{"compound": "NaLa2FeO6", "space_group": "#148", "system": "neutral H at an interstitial site, simulation box of 30 atoms", "method": "DFT (r2SCAN)", "largest shift of a host atom [Å]": 0.227}
{"compound": "AgSn", "space_group": "#87", "system": "(101) facet, 8.9-Å-thick slab", "method": "r²SCAN+D3(BJ)", "work function [eV]": 4.32}
{"compound": "Sc3GaN4", "space_group": "C2/c", "method": "DFT-PBEsol", "hole mass (harmonic mean over directions) [m_e]": 0.484}
{"compound": "Cs2RbGaF6", "space_group": "Fm-3m", "system": "(110) surface, 12.9 Å film", "method": "r²SCAN+rVV10+SOC", "ionization energy [eV]": 7.24}
{"compound": "CrS2", "space_group": "R3m", "method": "LAK", "hole mass (harmonic mean over directions) [m_e]": 1.489}
{"compound": "Mg3Pd3In", "space_group": "#166", "system": "Au-on-Pd substitution, substituted fraction x = 1/12", "method": "DFT (LDA)", "remark": "doubtful: it includes the strain energy of another functional's geometry", "substitution energy [eV]": 0.56}
{"compound": "LuPtP", "space_group": "#187", "system": "(11-20) facet, 6.1-Å-thick slab", "method": "DFT-PBEsol", "work function [eV]": 4.26}
{"compound": "MgNi6AsP3", "space_group": "#38", "method": "DFT-PBEsol", "volume [Å³/atom]": 12.0}